Simulation summary

Crystal, Space group, Case, Theory, Calculated VBM–CBM gap [eV]
TaAlCSi (11-20) surface, "R3m, rhombohedral", 6.1 Å slab, AM05, 0.0